{"formula": "CuPS3", "sg": "P1, No. 1", "xc": "PBEsol", "volume [Å³ per atom]": 20.4}